Computed values

Calculations on niobium on the hafnium site in an amorphous HfO<sub>2</sub>/amorphous SiO<sub>2</sub> stack between TiN(001) electrodes with 1.7 excess oxygen atoms per nm² (2.6 Å from the electrode's outer plane at interface 1 (with the amorphous HfO<sub>2</sub>), at a site bonded to 1 N + 6 O, 8.6×10¹³ per cm²) with HSE06 (remark: one site in one model) yield a number of electrons transferred from the defect to the electrode (Bader) of -0.03 and a q<sub>B</sub>(Nb), the net Bader charge of 2.48 e.